Calculated properties

1. K6Cu2IBr3 in C2: DFT-PBEsol calculated band gap 2.25 eV